According to r2SCAN+rVV10, HfNaKCl6 (P-31c) has a theoretical band gap E_g of 4.81 eV.

At the HSE06 level, CeAm4N5 (R-3m) shows a theoretical band gap E_g of 0.00 eV.

At the r2SCAN level, AgCu2Pd6 (P-6m2) shows a theoretical band gap E_g of 0.00 eV.

At the r2SCAN level, Rh4Si3P (Pm) shows a theoretical band gap E_g of 0.00 eV.

According to r2SCAN+rVV10, GaInBa2N (P21/m) has a theoretical band gap E_g of 0.00 eV.

According to HSE06, C10H10N4O2S2 (P-1) has a theoretical band gap E_g of 3.96 eV.

At the HSE06 level, FeP3O9 (P-1) shows a theoretical band gap E_g of 3.47 eV.

At the r2SCAN+rVV10 level, PtBi3 (Im-3) shows a theoretical band gap E_g of 0.00 eV.

According to HSE06, MgK4F6 (R-3c) has a theoretical band gap E_g of 8.34 eV.

According to HSE06, AgCs3F7 (P4/mbm) has a theoretical band gap E_g of 1.09 eV.

At the r2SCAN level, InPt2Pd4 (C2/m) shows a theoretical band gap E_g of 0.00 eV.

At the r2SCAN level, SrZn2AsN (Cmcm) shows a theoretical band gap E_g of 0.29 eV.

At the r2SCAN+rVV10 level, LaTeBr (Pnma) shows a theoretical band gap E_g of 1.01 eV.

At the HSE06 level, YGeSe (P4/nmm) shows a theoretical band gap E_g of 0.00 eV.

At the r2SCAN+U level, NpBa2CsI8 (P2/m) shows a theoretical band gap E_g of 2.69 eV.

According to HSE06, MnNiGd2Ca2O8 (Cm) has a theoretical band gap E_g of 2.79 eV.